We ran GGA-PBEsol on hexagonal Li1 Si1 Y1 (11-28) in P63/mmc and found that its surface formation energy is 1.20 J/m2.
When orthorhombic S1 Se2 Y3 (130) in Immm is calculated with r²SCAN, the surface formation energy is 0.54 J/m2.
We ran r²SCAN on monoclinic Ge5 Nb19 (10-2) in P2/m and found that its surface formation energy is 2.29 J/m2.
When trigonal sulfur (10-10) in P3221 is calculated with r²SCAN+rVV10, the surface formation energy is 0.16 J/m2.
When hexagonal N2 Nb1 Ti1 (10-10) in P63/mmc is calculated with GGA-PBEsol, the surface formation energy is 2.16 J/m2.
We ran r²SCAN+rVV10 on tetragonal selenium dioxide (101) in P41212 and found that its surface formation energy is 0.24 J/m2.
When rhombohedral lutetium scandate (01-12) in R-3 is calculated with r²SCAN, the surface formation energy is 1.33 J/m2.
When the (110) surface of CaScO2 in Fd-3m is calculated with r²SCAN, the surface formation energy is 1.05 J/m2.
We ran r²SCAN on the (201) surface of CsCuGeSe3 in P4cc (remark: perhaps lowered by a distortion) and found that its surface formation energy is 0.19 J/m2.
We ran r²SCAN on the (110) surface of SrCaNi2H6 in Fm-3m (no spin) and found that its surface formation energy is 0.77 J/m2.
We ran r²SCAN+U on hexagonal Li1 Mo3 O8 Sc1 (10-10) in P63mc and found that its surface formation energy is 1.64 J/m2.
We ran r²SCAN on the (110) surface of NOF3 in Pa-3 and found that its surface formation energy is 0.04 J/m2.
We ran r²SCAN on the (12-32) surface of RhAlSi6 in R-3 and found that its surface formation energy is 1.27 J/m2.
We ran r²SCAN on monoclinic Mg1 O6 Sr2 Te1 (11-1) in C2/m and found that its surface formation energy is 1.44 J/m2.
We ran r²SCAN on tetragonal Ga2 Mo1 O6 (110) in P42/mnm and found that its surface formation energy is 0.57 J/m2.
When monoclinic Be1 Ge1 Mg1 N4 Si1 (110) in Pc is calculated with r²SCAN (remark: may be polar), the surface formation energy is 2.10 J/m2.
When the (001) surface of Rb3KBi4O12 in P4/mmm is calculated with r²SCAN, the surface formation energy is 0.65 J/m2.
We ran r²SCAN on trigonal Cr1 Ni1 Sb2 (02-21) in P-3m1 and found that its surface formation energy is 0.90 J/m2.
When the (20-3) surface of Li2Ti5N7 in C2/m is calculated with r²SCAN, the surface formation energy is 1.25 J/m2.
We ran r²SCAN on monoclinic As1 Ge2 P3 Zn2 (201) in C2 and found that its surface formation energy is 0.89 J/m2.
When cubic Cu3 Ge1 S4 (111) in P-43m is calculated with r²SCAN+rVV10, the surface formation energy is 0.74 J/m2.
We ran r²SCAN on orthorhombic B2 Ba2 Hg1 O6 (100) in Aea2 and found that its surface formation energy is 0.39 J/m2.
When tetragonal Ca1 In1 La1 Li4 Te2 (001) in P4/nmm is calculated with r²SCAN, the surface formation energy is 0.31 J/m2.
When the (101) surface of ThOsSb3 in Pbcm is calculated with r²SCAN, the surface formation energy is 1.04 J/m2.
When orthorhombic vanadium disilicide (011) in F222 is calculated with r²SCAN, the surface formation energy is 2.07 J/m2.
When orthorhombic B2 Mo2 Ta5 W2 (010) in Cmmm is calculated with r²SCAN, the surface formation energy is 3.87 J/m2.
We ran r²SCAN on triclinic Au2 O8 Pd5 (121) in P-1 and found that its surface formation energy is 0.97 J/m2.
When rhombohedral Au3 Cu3 Ta2 Te8 (10-11) in R3m is calculated with r²SCAN (remark: may be polar), the surface formation energy is 0.49 J/m2.
When tetragonal C2 Li1 N7 Na4 (312) in I4/mmm is calculated with r²SCAN, the surface formation energy is 0.59 J/m2.
We ran r²SCAN+rVV10 on the (021) surface of KBa3AgHgBi2 in Pmm2 and found that its surface formation energy is 0.53 J/m2.
When hexagonal Ga1 N1 O2 Zn2 (21-30) in P63mc is calculated with r²SCAN, the surface formation energy is 1.47 J/m2.
When hexagonal Ge2 Rh3 Sb1 (11-21) in P6/mmm is calculated with r²SCAN+rVV10, the surface formation energy is 1.19 J/m2.